Computed values

Pt_S defect in a free-standing 1T-SnS2 monolayer; HSE (remark: a hybrid suits the metal reservoir poorly; not checked against measurements); neutral formation energy from fcc Pt and α-S: 1.56 eV
Ca_Mo defect in a free-standing 2H-MoS2 monolayer; rev-vdW-DF2 (remark: not checked against measurements); neutral defect formation energy E_f with respect to fcc calcium and bcc molybdenum: 3.00 eV